r2SCAN meta-GGA run on Ga3Al13 in Amm2 finished: number of electrons in occupied 4s states per Ga atom = 1.1, normalized first moment of the occupied Ga 4s projected density of states about E_F = -5.83 eV, number of electrons in occupied 4p states per Ga atom = 2.1, normalized first moment of the occupied Ga 4p projected density of states about E_F = -4.50 eV, number of electrons in occupied 3p states per Al atom = 2.0, normalized first moment of the occupied Al 3p projected density of states about E_F = -4.66 eV